Q: What does r²SCAN give for Pd incorporated on the Si sublattice in 3C-SiC?
A: The nearest-neighbor Pd-C distance (charge state +2) is 2.02 angstrom, the magnitude of the Pd displacement from its lattice site for defect charge +2 is 0.02 angstrom, the nearest-neighbor Pd-C distance (charge state +1) is 2.04 angstrom, the magnitude of the Pd displacement from its lattice site for defect charge +1 is 0.01 angstrom, the nearest-neighbor Pd-C distance (charge state 0) is 2.05 angstrom and the magnitude of the Pd displacement from its lattice site for defect charge 0 is 0.01 angstrom.